Computed values

formula; symmetry; case; method; remark; result
Ti2AlGe3; Amm2; -; r2SCAN+rVV10; -; "ω_p,mid/ω_p,max (principal values) 0.68; solar absorptance of a flat surface 46 %; luminous transmittance in daylight (10 nm film) 20 %; −Re(ε)/Im(ε) at a wavelength of 633 nm 0.00; optical reflectance for 633 nm light 51 %; reflectance difference between polarizations at 633 nm 8 points"
MgSnP₂; I4̄2d; -; PBEsol, with HSE06's band energies; -; "acoustic-phonon share of the inverse hole mobility 1/μ_h (nearest 5%) 15 %; τ_m (holes) 51 fs; hole mobility μ_h along the tetragonal, trigonal or hexagonal c axis 160 cm2/V·s; μ_h (best axis, full matrix elements) 160 cm2/V·s; p-type Seebeck coefficient magnitude predicted by that model for 10¹⁸ carriers/cm³ 420 μV/K; hole DOS effective mass from the HSE06 band structure 0.67 m₀"
Lu₂CdSe₄; Fd3̄m; -; r2SCAN+rVV10; -; volume per atom 27 A^3/atom
GeSb4S4; P-3m1; wavelength: 633, thickness: 10; r2SCAN; only rough, in a semimetal; ω_p,mid/ω_p,max (principal values) 1
Cd2Zn2Te3Se; C2; -; r2SCAN, on the structure from r2SCANh, of the electrons alone, at long wavelengths; -; "n_r2SCAN 2.735; optical birefringence from the r2SCAN functional 0.026"
ScWN₃; R3c; -; G0W0 with spin-orbit coupling; -; calculated band gap 2.2 eV
Ba2AuBi; Fm-3m; (111) surface; r2SCAN+rVV10; -; E_vac − E_VBM 2.9 eV
CuAu-type copper indium sulfide; -; -; r2SCAN; -; r2SCAN-BTE phonon thermal conductivity at 300 K, maximised over all directions 9.98 W/(m·K)